DFT results

We ran r2SCAN+rVV10 on Ba(OH)At [Pnma] and found that its mean atoms-in-molecules (AIM) charge on Ba is 1.55 e, its mean atoms-in-molecules (AIM) charge on O is -1.34 e, its mean atoms-in-molecules (AIM) charge on H is 0.53 e and its mean atoms-in-molecules (AIM) charge on At is -0.75 e. We ran DFT-r2SCAN on Cd(SO2)2(AsF6)2 [Fdd2, orthorhombic] and found that its mean atoms-in-molecules (AIM) charge on Cd is 1.61 e, its mean atoms-in-molecules (AIM) charge on As is 3.27 e, its mean atoms-in-molecules (AIM) charge on S is 2.56 e, its mean atoms-in-molecules (AIM) charge on O is -1.25 e and its mean atoms-in-molecules (AIM) charge on F is -0.69 e. We ran DFT-r2SCAN on Ba3Ag2Zn3 [Cmcm, orthorhombic] and found that its mean atoms-in-molecules (AIM) charge on Ba is 1.16 e, its mean atoms-in-molecules (AIM) charge on Ag is -0.87 e and its mean atoms-in-molecules (AIM) charge on Zn is -0.58 e. We ran r2SCAN+U on K4U3PuO12 [C2/m, monoclinic] and found that its mean atoms-in-molecules (AIM) charge on K is 0.85 e, its mean atoms-in-molecules (AIM) charge on U is 2.89 e, its mean atoms-in-molecules (AIM) charge on Pu is 2.48 e and its mean atoms-in-molecules (AIM) charge on O is -1.22 e. When Y3Ga4 [Cmcm, orthorhombic] is calculated with DFT-r2SCAN, the mean atoms-in-molecules (AIM) charge on Y is 1.54 e and the mean atoms-in-molecules (AIM) charge on Ga is -1.16 e. When Cs2PaAt6 [Fm-3m] is calculated with r2SCAN+rVV10, the mean atoms-in-molecules (AIM) charge on Cs is 0.84 e, the mean atoms-in-molecules (AIM) charge on Pa is 1.96 e and the mean atoms-in-molecules (AIM) charge on At is -0.61 e. When marcasite-type RuAs2 [Pnnm] is calculated with DFT-r2SCAN, the mean atoms-in-molecules (AIM) charge on Ru is 0.04 e and the mean atoms-in-molecules (AIM) charge on As is -0.02 e. We ran DFT-r2SCAN on Pd12Au3Al [P4/mmm, tetragonal] and found that its mean atoms-in-molecules (AIM) charge on Pd is -0.11 e, its mean atoms-in-molecules (AIM) charge on Au is -0.16 e and its mean atoms-in-molecules (AIM) charge on Al is 1.84 e. We ran DFT-r2SCAN on CaBiF5 [P2_1/c, monoclinic] and found that its mean atoms-in-molecules (AIM) charge on Ca is 1.71 e, its mean atoms-in-molecules (AIM) charge on Bi is 2.26 e and its mean atoms-in-molecules (AIM) charge on F is -0.79 e. When NaUO2(BO3) [Pbcm] is calculated with DFT-r2SCAN, the mean atoms-in-molecules (AIM) charge on Na is 0.91 e, the mean atoms-in-molecules (AIM) charge on U is 3.08 e, the mean atoms-in-molecules (AIM) charge on B is 2.42 e and the mean atoms-in-molecules (AIM) charge on O is -1.28 e. When ScNiPdZn [F-43m, cubic] is calculated with DFT-r2SCAN, the mean atoms-in-molecules (AIM) charge on Sc is 1.59 e, the mean atoms-in-molecules (AIM) charge on Ni is -0.62 e, the mean atoms-in-molecules (AIM) charge on Pd is -1.04 e and the mean atoms-in-molecules (AIM) charge on Zn is 0.08 e. We ran DFT-r2SCAN on CrB-type ZrPd and found that its mean atoms-in-molecules (AIM) charge on Zr is 1.62 e and its mean atoms-in-molecules (AIM) charge on Pd is -1.62 e. We ran DFT-r2SCAN on Ba2Mg9Al3 [C2/c, monoclinic] and found that its mean atoms-in-molecules (AIM) charge on Ba is 0.96 e, its mean atoms-in-molecules (AIM) charge on Mg is 0.95 e and its mean atoms-in-molecules (AIM) charge on Al is -3.24 e. We ran r2SCAN+rVV10 on SbAs2P [Pm, monoclinic] and found that its mean atoms-in-molecules (AIM) charge on Sb is 0.61 e, its mean atoms-in-molecules (AIM) charge on As is -0.06 e and its mean atoms-in-molecules (AIM) charge on P is -0.48 e. When Ta3V2Mo [Cmmm] is calculated with DFT-r2SCAN, the mean atoms-in-molecules (AIM) charge on Ta is 0.06 e, the mean atoms-in-molecules (AIM) charge on V is 0.30 e and the mean atoms-in-molecules (AIM) charge on Mo is -0.79 e. We ran DFT-r2SCAN on Ta5Ga3 [I4/mcm] and found that its mean atoms-in-molecules (AIM) charge on Ta is 0.60 e and its mean atoms-in-molecules (AIM) charge on Ga is -1.00 e.